Calculated properties

| crystal | system | functional | remark | net growth per cycle (GPC) of Cu at 100 °C [atoms/nm²] |
|---|---|---|---|---|
| thermal ALD of Cu on Cu(111) from [Cu(Me-amd)]2, then HI, then H2 | doses: 10 Pa for 2 s then 100 Pa for 10 s then 100 Pa for 10 s, with 5 s purges, Me-amd: N,N'-dimethylacetamidinate | a mean-field microkinetic model on rev-vdW-DF2 (worse than guessing on published processes) | this model missed its lab check; the precursor already loosens a ligand as it lands; the model has no sink for the precursor's carbon, so any that stays limits growth; self-limited growth | 3.2 |